Simulation summary

Crystal, Symmetry, Method, Remark, Result
Pt3Cu2Al2, R3m, EAM (force field), doubtful: it relaxed to a cell whose proportions differ from the given one's by over 8%, bulk modulus B0 151 GPa
SrAg2GeS4, I222, DFT-HSE06, -, cell length a 6.802 angstrom; lattice parameter b 6.983 angstrom; unit-cell parameter c 7.704 angstrom